DFT results

DFT (r2SCAN) predicts that a Ga atom (bonded to 4 O; 3.94 Å from the defect) at an O vacancy holding two H (charge +2; as one H on metal and a hydroxyl; the missing O was bonded to 4 Ga; nearest metals Ga at 1.8 Å, Ga at 2.0 Å, Ga at 2.2 Å, Ga at 2.2 Å and Ga at 3.3 Å) in In-Ga-O in the amorphous phase (In:Ga at. ratio 1:2) (remark: such values missed their lab check; a learned potential made the glass) has a nuclear quadrupole coupling constant C_Q of ⁷¹Ga of -15.6 MHz and a quadrupolar asymmetry parameter η_Q of 0.45.

DFT (LDA) predicts that the monoclinic P21/c phase of Hf₀.₅Zr₀.₅O₂ with 3.12 cat.% Si and an uncompensated O-vacancy site fraction of 1.56% (fully relaxed Zr₁₆Hf₁₅SiO₆₃ supercell, one special quasi-random structure) (remark: not checked against measurements) has an energy relative to the polar orthorhombic Pca2_1 phase of -30.3 meV per formula unit.